First-principles data

Crystal & Symmetry & Functional & Formation enthalpy [eV/atom] \\
\hline
Rh$_4$Pt$_4$B & I4/mmm, no. 139 & DFT (PBE) & -0.05 \\
CuNiCl$_4$ & I$\bar{4}$, no. 82 & DFT (r2SCAN) & -0.74 \\
YRhTe & F$\bar{4}$3m, no. 216 & DFT (r2SCAN) & -1.25 \\
RbKCrBr$_4$ & P2$_1$, no. 4 & r2SCAN+rVV10 & -1.55 \\